First-principles data

Calculations on GaSiO3 in I41/a with HSE yield a calculated band gap of 4.39 eV.
With G₀W₀@r2SCAN, we obtain for trigonal BaLa4Ti4O15 in #158 a G₀W₀ conduction-band complexity factor of 2.3, a G0W0 electron effective mass along the lightest direction of 2.06 mₑ, an assured electron complexity factor (G0W0) of 2.3 and an assured electron density-of-states effective mass (G0W0) of 5.37 mₑ.
Calculations on Heusler Fe2TiSi (temperature: 300, mass of: Si, mass: 119.0) with Boltzmann equation in r2SCAN, with Si's mass set to 119 yield a directionally averaged κ_L at room temperature from the r2SCAN phonon BTE with one element's mass altered of 32.11 W/mK, a maximum directional κ_L at room temperature from the r2SCAN phonon Boltzmann transport equation with one element's mass modified of 32.11 W/mK, a lowest directional κ_L at room temperature (r2SCAN, phonon BTE, mass of one element altered) of 32.11 W/mK, a r2SCAN-BTE phonon thermal conductivity anisotropy factor (highest/lowest direction) at room temperature after changing the atomic mass of one element of 1.00, an isotopically pure average lattice thermal conductivity at room temperature (r2SCAN, BTE, one element's mass changed) of 35.41 W/mK and an average phonon linewidth-to-frequency ratio at room temperature from the r2SCAN Boltzmann transport equation with the mass of one element modified of 0.30 %.
Calculations on tetragonal Sr3Hg2 in #127 with r²SCAN yield a ΔR between polarizations at 555 nm of 3 points.
With r²SCAN, we obtain for Cu2GaAlS4 in I-4 a formation energy of -0.84 eV atom⁻¹.
Calculations on monoclinic Th4B2C5(310) in #12 with r²SCAN yield a specific surface energy of 1.21 J/m^2.
Calculations on tetragonal BaMnBiF in #129 with r²SCAN yield an incompressibility of 42 GPa.
With r2SCAN, from the Fermi surface, we obtain for orthorhombic Sc5Si2Sb2 in #64 a ⟨ω_p⟩ of 1.89 eV.
With r²SCAN, we obtain for tetragonal calcium dioxide in #139 a formation energy of -2.08 eV atom⁻¹. Measurements on CaO2 (I4/mmm) find a formation enthalpy of -659.4 kJ/mol, or -2.278 eV/atom (298 K).
With r2SCAN+rVV10, we obtain for wolframite-type scandium orthotantalate in #13 a net spin moment of 0.00 μ_B/atom.
With r2SCAN with the gap of HSE06, with independent particles, we obtain for trigonal trimagnesium dibismuthide an imaginary refractive index k of the film at 193 nm of 2.11 and a refractive index n of the film at 193 nm of 0.65.
With r²SCAN, we obtain for garnet-type Na3Ga3Te2O12(110) an ionization energy of 4.41 eV.